Compound; Symmetry; Method; N(E_F) [per eV per atom]
tetragonal MnZr2B2; P4/mbm; r²SCAN; 0.70
tetragonal Ir2NdGe2; P4/nmm; r²SCAN; 0.49
rhombohedral Pt6Sr2SiB; R-3m; r²SCAN; 0.21
trigonal TiRhMnO6; P-31c; r²SCAN+U; 0.16
Nb4SbS8; P63/mmc; r²SCAN; 0.30
orthorhombic PdSr2; Pnma; r²SCAN; 0.38
hexagonal Ca2Ba7; P-62m; r²SCAN; 0.91
monoclinic RhSrKO3; C2/m; r²SCAN; 0.28
Co2PS3; P21; r²SCAN; 0.22
tetragonal Pt3Pd12Cr; P4/mmm; r²SCAN; 1.34
trigonal Ir2SrBa3O9; P-3m1; r²SCAN; 0.16
orthorhombic ScGe (scandium monogermanide); Cmcm; r²SCAN; 0.47
monoclinic Ni2CuTe3; P2_1/m; r²SCAN+rVV10; 0.53
hexagonal SnV4C2Sb; P-6m2; r²SCAN; 0.62
tetragonal Pd (palladium); I4/mmm; r²SCAN; 1.43
orthorhombic Au6ZrSc5; Immm; r²SCAN; 0.67